Relaxed structures from a DFT study of Al on Hf's site next to Si on Hf's site in HfO2 (Pca21)

They can include metastable forms, forms that only their symmetry keeps from distorting, and reference structures, such as a clean host or a free molecule. Many lattices were held, and may come from another functional. Learned potentials proposed many of the starting structures, and made any amorphous part.

A supercell with the defect (1 Al, 30 Hf, 64 O and 1 Si atoms, charge -1), relaxed in r2SCAN:
96
Lattice="10.4922 0 0 0 5.0301 10.1176 5.2461 -10.0602 0" pbc="T T T"
Hf 5.414 -8.904 0.003
Hf 10.661 -8.873 0.009
Hf 13.283 -6.238 0.009
Hf 5.414 -3.856 0.029
Hf 10.662 -3.849 0.003
Hf 2.817 -1.189 0.047
O 11.9 -5.264 1.236
O 9.267 -4.86 1.235
O 9.29 0.145 1.228
O 6.639 -5.25 1.286
O 1.407 -0.211 1.298
O 6.645 -0.233 1.27
O 4.029 0.178 1.291
O 4.035 -4.849 1.405
O 13.84 -7.29 1.739
O 8.608 -2.258 1.718
O 5.944 -7.914 1.784
O 11.176 -7.908 1.82
O 8.524 -7.235 1.806
O 11.223 -2.867 1.766
O 5.951 -2.848 1.789
O 3.308 -2.217 1.818
Hf 10.264 -6.22 2.521
Hf 7.664 -3.859 2.533
Hf 5.03 -1.19 2.549
Hf 7.683 1.111 2.482
Hf 5.057 -6.294 2.555
Hf 12.871 -3.951 2.605
Hf 10.31 -1.178 2.584
Hf 2.4 1.151 2.585
O 8.861 -0.047 3.627
O 11.423 -5.025 3.654
O 6.262 -5.197 3.841
O 8.893 -4.937 3.789
O 6.336 -0.114 3.822
O 3.753 0.122 3.829
O 1.074 -0.119 3.883
O 13.993 -5.493 3.97
O 12.518 -7.812 4.331
O 15.133 -7.625 4.315
O 9.793 -7.216 4.343
O 12.424 -2.863 4.34
O 7.146 -2.821 4.305
O 4.477 -2.286 4.288
O 9.769 -2.242 4.321
O 1.917 2.147 4.384
Si 13.758 -6.893 4.875
Hf 7.996 -6.242 5.1
Hf 10.659 -3.882 5.108
Hf 2.751 -1.192 5.101
Hf 8.061 -1.175 5.069
Hf 5.415 1.214 5.112
Hf 5.447 -3.801 5.169
Al 10.939 1.178 5.249
O 9.436 0.253 6.177
O 9.254 -4.811 6.342
O 6.747 -0.126 6.341
O 11.97 -0.084 6.332
O 6.704 -5.172 6.357
O 11.827 -5.164 6.364
O 4.139 -4.691 6.429
O 4.094 0.211 6.354
O 8.605 2.929 6.525
O 11.282 -2.746 6.829
O 0.762 2.239 6.811
O 6.062 -2.758 6.858
O 3.369 -2.135 6.885
O 8.638 -2.136 6.885
O 6 2.188 6.887
O 3.391 2.869 6.873
Hf 12.955 -3.898 7.532
Hf 10.361 -1.1 7.538
Hf 10.382 -6.153 7.57
Hf 15.604 -6.146 7.558
Hf 7.762 -3.826 7.622
Hf 5.101 -1.142 7.622
Hf 2.486 1.223 7.627
Hf 7.763 1.229 7.552
O 11.717 -0.162 8.847
O 9.084 0.185 8.797
O 6.47 -5.214 8.86
O 11.73 -5.214 8.879
O 14.327 -4.866 8.862
O 9.113 -4.836 8.876
O 6.491 -0.168 8.858
O 3.85 0.202 8.915
O 9.727 2.789 9.225
O 7.156 2.175 9.345
O 7.177 -2.865 9.406
O 12.416 -2.866 9.395
O 4.571 -2.17 9.386
O 9.8 -2.157 9.393
O 1.901 2.199 9.388
O 4.55 2.856 9.414
Hf 8.046 -1.173 10.107
Hf 8.045 3.842 10.113

A supercell with the defect (1 Al, 30 Hf, 64 O and 1 Si atoms, charge -1), relaxed in HSE06:
96
Lattice="10.4922 0 0 0 5.0301 10.1176 5.2461 -10.0602 0" pbc="T T T"
Hf 5.415 -8.9 0.011
Hf 10.66 -8.867 0.016
Hf 13.281 -6.243 0.018
Hf 5.411 -3.853 0.036
Hf 10.659 -3.844 0.006
Hf 8.044 -1.191 0.002
Hf 2.82 -1.193 0.054
O 11.907 -5.255 1.235
O 9.276 -4.871 1.231
O 9.301 0.136 1.229
O 6.649 -5.239 1.286
O 1.417 -0.2 1.298
O 6.657 -0.222 1.271
O 4.042 0.166 1.29
O 4.039 -4.858 1.407
O 13.845 -7.3 1.732
O 8.614 -2.27 1.706
O 5.95 -7.902 1.777
O 11.184 -7.897 1.809
O 8.534 -7.248 1.79
O 11.229 -2.859 1.756
O 5.955 -2.838 1.779
O 3.314 -2.225 1.808
Hf 10.257 -6.221 2.527
Hf 7.659 -3.855 2.538
Hf 7.68 1.111 2.487
Hf 5.052 -6.294 2.562
Hf 12.86 -3.947 2.602
Hf 5.027 -1.194 2.558
Hf 10.307 -1.18 2.59
Hf 2.397 1.154 2.589
O 11.403 -5.005 3.649
O 8.845 -0.068 3.62
O 6.235 -5.176 3.839
O 8.866 -4.964 3.776
O 6.318 -0.099 3.818
O 3.734 0.106 3.825
O 11.555 -0.111 3.881
O 13.979 -5.514 3.965
O 12.521 -7.819 4.329
O 15.131 -7.635 4.308
O 9.793 -7.228 4.336
O 12.422 -2.854 4.329
O 7.143 -2.81 4.297
O 4.475 -2.293 4.285
O 9.764 -2.254 4.31
O 1.916 2.159 4.37
Si 13.761 -6.906 4.872
Hf 7.999 -6.249 5.109
Hf 10.671 -3.871 5.123
Hf 2.754 -1.199 5.11
Hf 8.069 -1.181 5.078
Hf 5.418 1.217 5.124
Hf 5.453 -3.79 5.182
Al 10.945 1.177 5.249
O 9.452 0.238 6.177
O 9.266 -4.819 6.34
O 6.764 -0.114 6.34
O 11.988 -0.074 6.334
O 6.716 -5.162 6.357
O 11.829 -5.146 6.38
O 4.151 -4.695 6.436
O 4.109 0.201 6.356
O 8.611 2.921 6.518
O 11.302 -2.726 6.814
O 0.774 2.25 6.802
O 6.077 -2.744 6.853
O 8.654 -2.151 6.874
O 3.385 -2.146 6.875
O 6.007 2.198 6.882
O 3.403 2.859 6.865
Hf 12.962 -3.895 7.541
Hf 10.362 -1.1 7.543
Hf 10.385 -6.152 7.576
Hf 15.608 -6.146 7.563
Hf 7.766 -3.824 7.628
Hf 5.102 -1.146 7.632
Hf 2.486 1.229 7.634
Hf 7.758 1.235 7.562
O 11.704 -0.148 8.847
O 9.071 0.174 8.794
O 6.46 -5.202 8.859
O 11.72 -5.205 8.885
O 14.318 -4.877 8.865
O 9.105 -4.844 8.877
O 6.479 -0.156 8.86
O 3.839 0.191 8.918
O 9.719 2.78 9.213
O 7.148 2.185 9.338
O 7.171 -2.855 9.395
O 12.41 -2.856 9.385
O 4.564 -2.179 9.379
O 9.793 -2.166 9.381
O 1.893 2.211 9.379
O 4.541 2.845 9.404
Hf 8.046 -1.176 10.112

A supercell with the defect (1 Al, 30 Hf, 64 O and 1 Si atoms, charge -1), relaxed in PBEsol:
96
Lattice="10.4922 0 0 0 5.0301 10.1176 5.2461 -10.0602 0" pbc="T T T"
Hf 5.415 -8.904 0.001
Hf 10.664 -8.874 0.007
Hf 13.285 -6.237 0.007
Hf 5.417 -3.858 0.025
Hf 10.664 -3.852 0
Hf 2.819 -1.188 0.044
O 11.895 -5.267 1.24
O 9.263 -4.855 1.242
O 9.287 0.148 1.232
O 6.636 -5.253 1.29
O 1.404 -0.213 1.3
O 6.642 -0.235 1.273
O 4.027 0.183 1.296
O 4.032 -4.846 1.4
O 13.84 -7.285 1.74
O 8.605 -2.251 1.723
O 5.943 -7.918 1.785
O 11.176 -7.911 1.819
O 8.523 -7.229 1.806
O 5.951 -2.853 1.789
O 11.222 -2.87 1.766
O 3.309 -2.21 1.822
Hf 5.059 -6.289 2.549
Hf 10.266 -6.218 2.518
Hf 7.665 -3.861 2.532
Hf 5.032 -1.189 2.546
Hf 7.687 1.111 2.48
Hf 12.87 -3.951 2.602
Hf 10.311 -1.176 2.58
Hf 2.403 1.149 2.58
O 8.878 -0.031 3.638
O 11.429 -5.03 3.659
O 6.274 -5.199 3.845
O 8.905 -4.926 3.799
O 6.349 -0.119 3.826
O 3.767 0.13 3.833
O 1.089 -0.128 3.884
O 13.997 -5.472 3.956
O 12.51 -7.812 4.33
O 15.136 -7.606 4.313
O 9.792 -7.212 4.342
O 12.422 -2.866 4.341
O 7.146 -2.824 4.306
O 4.479 -2.278 4.289
O 9.769 -2.234 4.322
O 1.92 2.144 4.381
Si 13.751 -6.875 4.881
Hf 7.996 -6.241 5.096
Hf 10.652 -3.883 5.104
Hf 2.752 -1.191 5.095
Hf 8.058 -1.172 5.063
Hf 5.411 1.212 5.107
Hf 5.446 -3.804 5.166
Al 10.933 1.178 5.247
O 9.421 0.255 6.189
O 9.252 -4.811 6.348
O 6.734 -0.136 6.345
O 11.962 -0.095 6.339
O 6.702 -5.176 6.362
O 11.826 -5.171 6.361
O 4.132 -4.701 6.425
O 4.085 0.213 6.356
O 8.603 2.925 6.54
O 11.278 -2.755 6.831
O 0.762 2.235 6.819
O 6.058 -2.767 6.861
O 3.368 -2.137 6.882
O 8.633 -2.134 6.884
O 5.997 2.182 6.885
O 3.39 2.87 6.872
Hf 12.951 -3.901 7.529
Hf 10.357 -1.103 7.539
Hf 7.758 1.219 7.548
Hf 10.38 -6.155 7.567
Hf 15.604 -6.145 7.561
Hf 7.76 -3.827 7.621
Hf 5.097 -1.142 7.617
Hf 2.484 1.22 7.624
O 9.088 0.188 8.806
O 6.475 -5.217 8.865
O 11.733 -5.217 8.88
O 14.33 -4.862 8.864
O 9.116 -4.836 8.881
O 6.495 -0.172 8.861
O 11.719 -0.167 8.853
O 3.853 0.202 8.915
O 9.731 2.796 9.234
O 7.158 2.171 9.344
O 7.178 -2.869 9.409
O 12.417 -2.869 9.393
O 4.571 -2.168 9.385
O 9.799 -2.155 9.392
O 1.904 2.194 9.39
O 4.551 2.857 9.413
Hf 8.047 -1.172 10.106
Hf 8.047 3.841 10.111

A supercell with the defect (1 Al, 30 Hf, 64 O and 1 Si atoms, charge -1), relaxed in RPBE:
96
Lattice="10.4922 0 0 0 5.0301 10.1176 5.2461 -10.0602 0" pbc="T T T"
Hf 10.666 -8.876 0
Hf 5.42 -3.859 0.018
Hf 2.819 -1.184 0.036
O 11.889 -5.276 1.236
O 9.254 -4.841 1.24
O 9.276 0.163 1.229
O 6.625 -5.264 1.283
O 1.393 -0.224 1.295
O 6.633 -0.244 1.267
O 4.013 0.2 1.288
O 4.027 -4.83 1.399
O 8.596 -2.235 1.743
O 5.931 -7.929 1.798
O 11.163 -7.926 1.838
O 13.828 -7.268 1.755
O 8.507 -7.211 1.833
O 5.944 -2.862 1.803
O 11.214 -2.88 1.785
O 3.298 -2.196 1.838
Hf 5.058 -6.289 2.546
Hf 10.274 -6.216 2.513
Hf 7.668 -3.863 2.529
Hf 5.034 -1.184 2.537
Hf 7.691 1.116 2.481
Hf 12.88 -3.95 2.607
Hf 10.314 -1.173 2.577
Hf 2.402 1.15 2.579
O 11.461 -5.063 3.666
O 8.905 0.002 3.651
O 6.298 -5.219 3.837
O 8.931 -4.903 3.8
O 6.369 -0.13 3.822
O 3.787 0.149 3.828
O 1.101 -0.138 3.883
O 14.02 -5.441 3.978
O 12.509 -7.786 4.341
O 15.134 -7.589 4.336
O 7.151 -2.839 4.322
O 4.484 -2.272 4.294
O 9.78 -2.222 4.339
O 9.795 -7.198 4.358
O 12.432 -2.881 4.365
O 1.918 2.126 4.407
Si 13.747 -6.85 4.896
Hf 7.995 -6.239 5.084
Hf 10.65 -3.9 5.089
Hf 5.43 -3.822 5.148
Hf 2.751 -1.183 5.084
Hf 8.059 -1.169 5.053
Hf 5.412 1.212 5.097
Al 10.916 1.173 5.249
O 9.407 0.27 6.185
O 11.835 -5.205 6.33
O 9.24 -4.803 6.34
O 6.718 -0.152 6.335
O 11.94 -0.114 6.331
O 4.069 0.222 6.345
O 6.685 -5.195 6.353
O 14.606 -4.706 6.411
O 8.587 2.938 6.556
O 0.738 2.21 6.837
O 6.032 -2.791 6.87
O 11.245 -2.793 6.861
O 3.345 -2.125 6.898
O 8.609 -2.115 6.905
O 5.981 2.162 6.902
O 3.37 2.884 6.889
Hf 12.946 -3.91 7.515
Hf 10.356 -1.109 7.536
Hf 7.762 1.209 7.538
Hf 10.381 -6.158 7.557
Hf 15.602 -6.15 7.557
Hf 7.754 -3.831 7.612
Hf 5.097 -1.144 7.607
Hf 2.48 1.214 7.613
O 11.734 -0.185 8.847
O 9.104 0.201 8.802
O 6.487 -5.232 8.859
O 11.746 -5.231 8.865
O 9.128 -4.822 8.871
O 14.341 -4.849 8.856
O 6.508 -0.186 8.85
O 3.865 0.217 8.907
O 9.746 2.81 9.258
O 7.191 -2.884 9.425
O 12.432 -2.885 9.41
O 4.586 -2.152 9.402
O 9.814 -2.139 9.419
O 1.918 2.179 9.404
O 7.174 2.158 9.356
O 4.567 2.874 9.432
Hf 5.415 -3.877 10.111
Hf 8.046 -1.171 10.103
Hf 13.286 -1.203 10.115
Hf 10.669 1.175 10.116
Hf 8.048 3.843 10.108
